First-principles data

Q: What does r2SCAN meta-GGA give for yttrium oxide carbodiimide (P-3m1)?
A: The rms displacement of N along c at 298 K is 0.075 Å and the rms vibrational amplitude of nitrogen in a direction perpendicular to c at 298 K is 0.110 Å.

Task: estimate the r²SCAN+rVV10 result for Ba2MnScTe5 (Cmc2_1) (at 300 K) (remark: metallic, and in good metals electrons carry most of the heat; the lattice part leaves out scattering by electrons, so may be too high).
Answer: a-axis lattice thermal conductivity of a single 100 nm grain 1.3 W/m·K, intragrain lattice thermal conductivity along b for a grain size of 100 nm 0.37 W/m·K and c-axis lattice thermal conductivity of a single 100 nm grain 0.60 W/m·K

Task: estimate the r²SCAN with spin–orbit coupling result for holes in the valence band of potassium lanthanum sulfide (R-3m).
Answer: Seebeck coefficient at 600 K and a carrier concentration of 1e+18 cm⁻³ 803 uV/K, Seebeck coefficient at 600 K and a carrier concentration of 1e+19 cm⁻³ 605 uV/K, Seebeck coefficient at 600 K and a carrier concentration of 1e+20 cm⁻³ 410 uV/K and Seebeck coefficient at 600 K and a carrier concentration of 1e+21 cm⁻³ 236 uV/K

Task: estimate the r2SCAN meta-GGA result for Mg2TiSnO6 (R3).
Answer: wavenumber of the most intense Raman band 571 cm^-1, % of total integrated Raman intensity in the dominant peak 15, Raman efficiency (strongest line) 100 ×10⁻⁹ per cm per sr, Raman scattering efficiency integrated over the whole spectrum 670 ×10⁻⁹ per cm per sr and average electronic dielectric constant 4.29

Q: What does r²SCAN+U give for Fe3OF5 (C2/m) (at 600 K)?
A: The frequency at which the normalised accumulated lattice thermal conductivity reaches 50% is 75 cm^-1 and the frequency at which the normalised accumulated lattice thermal conductivity reaches 90% is 207 cm^-1.

Task: estimate the r2SCAN meta-GGA result for LiMg4Os2H13 (P6_3/mmc).
Answer: wavenumber of the most intense infrared band 1835 cm^-1, integrated intensity of the strongest infrared absorption band 4066 km/mol, combined IR intensity of all vibrational modes 12907 km/mol and highest longitudinal-optic (LO) polar mode frequency 2099 cm^-1

Q: What does r2SCAN meta-GGA give for magnesium monosulfide (R3m) (at 300 K)?
A: The median mean free path of heat-carrying phonons is 63 nm, the median vg (heat carriers) is 3.2 km/s and the thermal-conductivity-weighted median phonon lifetime is 17 ps.

Task: estimate the r2SCAN meta-GGA result for Sr3YbRhO6 (R-3c) (at 300 K).
Answer: lattice thermal conductivity along the a axis 4.2 W/m·K, κL,b 4.2 W/m·K and lattice part of the thermal conductivity along c 7.4 W/m·K

Task: estimate the r2SCAN meta-GGA result for Zr6CuBi2 (P-62m).
Answer: intrinsic resistivity at 300 K 61.0 uOhm cm

Q: What does r2SCAN meta-GGA give for La3ScO6 (R-3)?
A: The theoretical minimum direct energy gap is 4.52 eV.

Q: What does r²SCAN with spin–orbit coupling give for negative charge carriers (e⁻) in SrLaAuO3 (Cmcm)?
A: The peak τ-scaled power factor σS²/τ at 300 K is 12 ×10¹⁰ W/(m K² s), the peak τ-scaled power factor σS²/τ at 600 K is 23 ×10¹⁰ W/(m K² s) and the peak τ-scaled power factor σS²/τ at 900 K is 33 ×10¹⁰ W/(m K² s).

Task: estimate the r²SCAN+rVV10 result for Sb4Se3S3 (P2_1/m).
Answer: pressure derivative of the highest mode frequency -3.4 cm-1/GPa, mode Grüneisen parameter γ(ω_max) -0.26, lowest mode gamma of vibrations at 50 cm-1 or higher -0.32 and bulk modulus 24 GPa

Task: estimate the r2SCAN meta-GGA result for B2SO6 (Ibam) (at 600 K).
Answer: phonon thermal conductivity 4.6 W/m·K, phonon thermal conductivity of the isotopically pure crystal 4.6 W/m·K, lattice thermal conductivity at a crystallite size of 100 nm 4.2 W/m·K, thermal diffusivity due to phonons 1.3 mm²/s, volumetric specific heat at constant volume 3.44 MJ/(m³ K) and heat-capacity-weighted anharmonic phonon linewidth as a percentage of frequency 7.8

Task: estimate the r²SCAN with spin–orbit coupling result for negative charge carriers (e⁻) in AgBiMo2O8 (I-4m2).
Answer: Seebeck coefficient at 300 K and a carrier concentration of 1e+18 cm⁻³ -625 uV/K, Seebeck coefficient at 300 K and a carrier concentration of 1e+19 cm⁻³ -427 uV/K, Seebeck coefficient at 300 K and a carrier concentration of 1e+20 cm⁻³ -239 uV/K and Seebeck coefficient at 300 K and a carrier concentration of 1e+21 cm⁻³ -90 uV/K

Q: What does r²SCAN with spin–orbit coupling give for negative charge carriers (e⁻) in Sr(IO3)2·H2O (C2/c)?
A: The peak τ-scaled power factor σS²/τ at 300 K is 13 ×10¹⁰ W/(m K² s), the peak τ-scaled power factor σS²/τ at 600 K is 29 ×10¹⁰ W/(m K² s) and the peak τ-scaled power factor σS²/τ at 900 K is 38 ×10¹⁰ W/(m K² s).

Q: What does HSE06 with spin–orbit coupling give for holes in the valence band of ZnBeSe2 (Pna2_1)?
A: The Seebeck coefficient at 900 K and a carrier concentration of 1e+18 cm⁻³ is 642 uV/K, the Seebeck coefficient at 900 K and a carrier concentration of 1e+19 cm⁻³ is 444 uV/K, the Seebeck coefficient at 900 K and a carrier concentration of 1e+20 cm⁻³ is 255 uV/K and the Seebeck coefficient at 900 K and a carrier concentration of 1e+21 cm⁻³ is 103 uV/K.